Computed values

| Formula | System | Theory | Remark | Transition level above valence band of amorphous InGaZnO4 (0/-1) [eV] |
|---|---|---|---|---|
| N substituting for O near the a-Al₂O₃/a-InGaZnO₄ interface | depth in a-InGaZnO₄ = 6.6 Å, relative to interface 2 | HISS | one site in one model; a metastable level in HSE06; includes a wider rearrangement of the stack; the same calculation in HSE06 missed its lab check | 1.31 |